Calculated properties

Q: What does HSE06@PBE give for the (110) surface of AlGa2Sb3 (C2221) (17.4 Å film)?
A: The electron affinity is 3.9 eV.

Q: What does PBE give for a neutral Al vacancy (VAl) (4-fold site) in Al2Ga2GeO8 (Cm) (26-atom cell)?
A: The average nearest-neighbor outward relaxation at the defect site is 0.190 Å and the maximum host-atom displacement Δr_max is 0.269 Å.

Q: What does r2SCAN give for the (110) surface of chalcopyrite magnesium silicon arsenide (I-42d) (10.5 Å film)?
A: The ionisation energy is 5.4 eV.

Q: What does PBEsol give for Zn4SSeTe2 (P3m1)?
A: The cell volume per atom is 24 Å3/atom.

Task: estimate the LDA result for the (11-20) surface of Al2InP3 (P3m1) (6.0 Å film).
Answer: electron affinity 5.1 eV

Q: What does r2SCAN+SOC give for Sn substituting for W (site 1 of 2) in WMo3N4 (Cm) (1 in 4) (remark: doubtful: it includes the strain energy of another functional's geometry)?
A: The substitution energy E_sub is 4.1 eV.

Q: What does LDA give for Pt2GeSi (Pm) (remark: doubtful: it includes the strain energy of another functional's geometry)?
A: The E_f is -0.6 eV/atom.

Task: estimate the SevenNet-0 (machine-learned potential) result for B4N2AsP (Pm).
Answer: energy relative to the composition-weighted average of B2NP and B2NAs in their R3m forms 2.441 meV per atom

Q: What does rev-vdW-DF2 give for Sn3GeO4 (I4mm)?
A: The lattice constant a is 5.350 Å, the lattice constant c is 9.531 Å, the density ρ is 5.999 g/cm3, the mean distance to the closest neighbouring atom is 2.150 Å and the mean layer spacing is 4.766 Å.

Q: What does PBE give for O substituting for N (next to 6 Ti) in Zr2Ti3N5 (R-3m) (20% O)?
A: The density of states within about 0.4 eV of the Fermi energy is 0.468 states/eV per atom.

Task: estimate the LAK result for a two-dimensional (2D) nanosheet of Bi3Sb3Se8S (remark: doubtful: it includes the strain energy of another functional's geometry).
Answer: mixing enthalpy ΔH_mix with respect to BiSbS3 and BiSbSe3 in the same 2D structure -2.353 meV per atom

Q: What does PBE give for a Se dopant on a Te site (SeTe) in MoSTe (P-3m1) (1 in 8) (remark: doubtful: it includes the strain energy of another functional's geometry)?
A: The substitution energy E_sub is -0.8 eV.

Task: estimate the PBEsol result for B substituting for C (site 1 of 2) in HfTa2C3 (Immm) (under -1.5% of biaxial strain in the (001) plane ({110} on the underlying cubic axes), 1 in 15) (remark: doubtful: it includes the strain energy of another functional's geometry).
Answer: substitution energy E_sub 0.5 eV

Task: estimate the PBE+D3 result for Zn2Al5 (C2/m).
Answer: density of states within about 0.4 eV of the Fermi energy 0.355 states/eV per atom

Task: estimate the PBE result for TiRbPBr2 (P-6m2).
Answer: density of states within about 0.4 eV of the Fermi energy 0.298 states/eV per atom

Q: What does r2SCAN give for a two-dimensional (2D) nanosheet of molybdenum dioxide?
A: The electron affinity is 5.8 eV.

Task: estimate the LDA result for a neutral W vacancy (VW) in MoWTa2N4 (P-6m2) (32-atom cell, from the pure elements) (remark: doubtful: it includes the strain energy of another functional's geometry).
Answer: E_f 2.6 eV

Q: What does PBE give for a (010) surface slab of ReTi (about 9 Å thick ({110} on the underlying cubic axes), with Hf for the outermost Ti)?
A: The vacuum work function is 4.4 eV.

Q: What does LDA give for a two-dimensional (2D) nanosheet of antimony trisulfide?
A: The E_f is -0.3 eV/atom.

Q: What does PBE give for a neutral Zn vacancy (VZn) (site 3 of 4) in Zn4CdO5 (Cm) (30-atom cell) (remark: doubtful: the moment doesn't fit the electron count, so bands are partly filled on this k-mesh)?
A: The M_tot per cell is 1.763 μ_B and the max. atomic spin moment m_s is 0.332 μ_B.

Task: estimate the HSE06 result for Ti2SnO6 (C2).
Answer: calculated largest E_g near the Fermi energy 5.361 eV and calculated energy gap between occupied and unoccupied states 5.361 eV

Q: What does PBEsol give for a neutral W-on-Mo antisite in TaWMoP3 (Amm2) (30-atom cell, from the pure elements)?
A: The E_f is 0.5 eV.

Q: What does PET-MAD-S 1.6 (machine-learned potential) give for the (100) surface of Au4ZrLu (C2/m) (13.3 Å film)?
A: The specific surface energy is 1.5 J/m2.

Q: What does PET-OMat-S (machine-learned potential) give for the (11-20) surface of CdZnSSe (P3m1) (8.0 Å film)?
A: The specific surface energy is 0.2 J/m2.

Q: What does r2SCAN give for an Al dopant on a Cd site (AlCd) in HgCdSeTe (P3m1) (1 in 9)?
A: The lattice constant a is 4.513 Å, the lattice constant c is 7.315 Å, the avg. dopant–NN distance (4 neighbors) is 2.588 Å and the ΔV_atom/V_atom is -0.338 %.

Task: estimate the PBE result for a neutral Al vacancy (VAl) in AlGaIn2N4 (Cm) (32-atom cell) (remark: doubtful: the moment doesn't fit the electron count, so bands are partly filled on this k-mesh).
Answer: M_tot per cell 2.855 μ_B and max. atomic spin moment m_s 0.502 μ_B

Q: What does vdW-DF-C09 give for a (0001) film of Co (about 14 Å thick, with Ag for the outermost Co)?
A: The density of states within about 0.2 eV of the Fermi energy is 0.768 states/eV per atom, the spin polarization around the Fermi energy is -56.79 % and the max. atomic spin moment m_s is 1.571 μ_B.

Q: What does PBEsol give for NiAs-type rhodium monotelluride?
A: The lattice constant a is 4.012 Å and the lattice constant c is 5.606 Å.
In experiments on it, a = 3.99, c = 5.66 Å (NiAs type, X-ray diffraction).

Task: estimate the r2SCAN result for the (100) surface of TiZr4C5 (C2/m) (4.7 Å film).
Answer: density of states within about 0.2 eV of the Fermi energy 0.925 states/eV per atom

Q: What does HSE06+D3(BJ) give for the (11-20) surface of CdZnS2 (P3m1) (5.9 Å film)?
A: The ionisation energy is 6.8 eV.

Q: What does PBE give for wurtzite GaN (P63mc)?
A: The mean high-frequency relative permittivity is 6.025 and the directionally averaged long-wavelength refractive index is 2.454.
When it is measured, the electronic permittivity is 5.35 (wurtzite, high-frequency) and the refractive index is 2.35 (wurtzite, at 1000 nm).

Task: estimate the PBE result for a neutral Al vacancy (VAl) in AlYIn2N4 (P3m1) (under +1.5% of biaxial strain in the (0001) plane (on the ordered crystal's own axes), 32-atom cell) (remark: doubtful: the moment doesn't fit the electron count, so bands are partly filled on this k-mesh).
Answer: M_tot per cell 2.751 μ_B and max. atomic spin moment m_s 0.446 μ_B